Computed values

Within r²SCAN, Y2MoO6 (space group No. 136) is found to have a mean Bader basin volume (Y) of 12.6 Å³, a mean Bader basin volume (Mo) of 8.5 Å³ and a mean Bader basin volume (O) of 14.6 Å³.
Within r²SCAN, CaPd3Zn2 (space group No. 191) is found to have a mean Bader basin volume (Ca) of 14.6 Å³, a mean Bader basin volume (Pd) of 21.2 Å³ and a mean Bader basin volume (Zn) of 13.8 Å³.
Within r²SCAN, SrIrCu3 (space group No. 63) is found to have a mean Bader basin volume (Sr) of 17.5 Å³, a mean Bader basin volume (Ir) of 20.9 Å³ and a mean Bader basin volume (Cu) of 15.6 Å³.
HoMn6Sn6 (space group No. 191) was studied in r²SCAN, where its mean Bader basin volume (Ho) equals 17.3 Å³, its mean Bader basin volume (Mn) equals 14.3 Å³ and its mean Bader basin volume (Sn) equals 24.5 Å³.